DFT results

* β-Ga2O3 (space group C2/m), Tc on Ga's site, charge +1, spin 3/2, on the Ga site with 6 O at a mean 2.00 Å, about Cs symmetry, nucleus: Ga with 4 O at 1.82 to 1.89 Å, 3.45 Å from the atom with the most spin, mean of 2 alike: PBEsol on HSE06 geometries ⁶⁹Ga quadrupole coupling constant 20.0 MHz, net spin within the atom's Voronoi cell 0.004 electrons
* wurtzite GaN (space group P63mc), Ca on Ga's site next to In on Ga's site, charge 0, spin 1/2, about C1 symmetry, nucleus: Ga with 4 N at 1.92 to 1.95 Å, 1.95 Å from the atom with the most spin: PBEsol on HSE06 geometries ⁶⁹Ga quadrupole coupling constant 13.2 MHz, net spin within the atom's Voronoi cell -0.002 electrons